Computed values

- aluminum nitride, diffusion of Al-site Zr via Al vacancies, q=-2: HSE06 (remark: this method missed its lab check) energy barrier for migration in three dimensions 2.99 eV